Calculated properties

[EAM (force field)] Pt10CoNi (space group P2/m, no. 10) (remark: not the ground state): cell volume per atom = 14.7 Å³/atom
[HSE03] Ni3Pd6Sn2Bi (space group P3m1, no. 156): cell volume per atom = 15.4 Å³/atom